First-principles data

1. near-interface V_Si in the HfO₂/SiO₂/Si(110) gate stack, on the Si side, 6.5 Å from interface 1 (SiO₂ on the top (110) face of Si), site with 4 Si nearest neighbors: DFT-r2SCAN (remark: one site in one model; one charge is only metastable; a nearby site is lower; a lower state of another sort isn't counted; the same calculation in HSE06 missed its lab check) +2/+1 CTL with respect to the VBM of Si -0.34 eV
2. single Si vacancy in the near-interface region of HfO₂ on (001)-oriented Si, 1.6 Å into the Si from interface 2, the lower (001) face of Si against HfO2, at a site bonded to 4 Si: DFT-HSE06 (remark: one site in one model; includes a wider rearrangement of the stack; a charge may be bound only by the small cell; this method missed its lab check) -1/-2 CTL with respect to the VBM of Si 1.02 eV, energy from the -1/-2 defect level up to the conduction band minimum of silicon 0.11 eV, -1/-2 CTL referenced to the VBM of amorphous HfO₂ 3.87 eV, thermodynamic transition level (-1/-2), energy below the conduction band minimum of amorphous HfO₂ 1.69 eV